DFT results

Within r2SCAN+rVV10 with HSE06 band edges, a TaC(100) (Fm-3m) contact on WS2(0001) (P63/mmc) (remark: this method failed a lab check: a barrier's change between two metals on one substrate) is found to have a Schottky barrier height for electrons of 0.318 eV and a Schottky barrier height for holes of 1.19 eV.
Within r2SCAN+rVV10 with HSE06 band edges, a PdTe(10-10) (P63/mmc) contact on AlGaAs2(100) (P-4m2) [zincblende (110)] (remark: this method failed a lab check: a barrier's change between two metals on one substrate) is found to have a Schottky barrier height for electrons of 1.21 eV and a Schottky barrier height for holes of 0.538 eV.